Q: What does PBEsol give for MgZnSe2 (P-4m2)?
A: The volume per atom is 24 Å^3/atom.

Q: What does PBEsol give for BaSrCaFeS6 (F-43m)?
A: The volume per atom is 22 Å^3/atom.

Q: What does LC-ωPBE give for Ca2InIO6 (R3)?
A: The wavenumber of the lowest-lying optical phonon at the Brillouin zone centre (negative if imaginary) is 91.83 cm-1.

Task: estimate the PBEsol result for ScGe (scandium monogermanide) (Cmcm) (+1.6% (001) biaxial strain).
Answer: volume per atom 19 Å^3/atom

Q: What does HSE06 give for BaZrF6 (Cmme) (-1.5% biaxial strain in the (001) plane) (remark: without LO-TO splitting)?
A: The maximum zone-center phonon frequency (no LO-TO splitting) is 560 cm-1.

Task: estimate the r2SCAN result for PdCuAl2 (P4/mmm) (lattice parameters set to PdCuZn2 values).
Answer: average nearest-neighbor distance 2.614 Å and average Al-site bond length (12 nearest neighbors) 2.667 Å

Task: estimate the r2SCAN result for CdAl2SeTe3 (P1) (uniaxial strain ε = -1.5% along [010]).
Answer: a-axis length 6.147 Å, b 6.085 Å, c-axis length 7.198 Å, D_calc 4.782 g/cc, average nearest-neighbor distance 2.548 Å and shortest Te nearest-neighbour distance 2.628 Å

Task: estimate the optB88-vdW result for LiCuAl2Te4 (I-4).
Answer: ΔE_f -0.7 eV atom⁻¹

Q: What does GFN1-xTB (tight binding) give for open-framework elemental silicon (Si24) (-0.5% (010) biaxial strain)?
A: The strain energy per atom is 0.506 meV/atom and the mean in-plane stress σ_∥ (positive = tensile) is -0.691 GPa.

Task: estimate the PBEsol result for SrSnSeTe (Pmm2).
Answer: transverse acoustic velocity v_T in polycrystalline form 1.803 km s⁻¹ and Debye temperature derived from elastic moduli 188.6 K

Q: What does HSE06 give for LuScB2O6 (R-3)?
A: The volume per atom is 11 Å^3/atom.

Q: What does HSE06 give for HfNiCuIn (F-43m) (remark: doubtful: it includes the strain energy of another functional's geometry)?
A: The ΔE_f is -0.4 eV atom⁻¹.

Task: estimate the r2SCAN result for TiMnGa (I4mm).
Answer: bulk modulus 170 GPa

Q: What does CHGNet 0.3.0 (machine-learned potential) give for ordered In0.25Ga0.75P0.25As0.75 (R3m) (uniaxial strain ε = +3% along [1-100])?
A: The strain energy per atom is 1.787 meV/atom and the uniaxial tensile stress (negative in compression) is 0.741 GPa.

Task: estimate the PBEsol result for KNaHfF6 (P312).
Answer: arithmetic mean of the Voigt and Reuss shear moduli 10.39 GPa, Hill-averaged Young's modulus 26.82 GPa, second-order elastic constant C11 44.54 GPa, second-order elastic constant C12 22.59 GPa and second-order elastic constant C13 13.74 GPa

Q: What does DD-PBE0 give for SiAsH (P3m1) (lattice parameters set to SiPH values)?
A: The calculated smallest direct gap is 4.089 eV.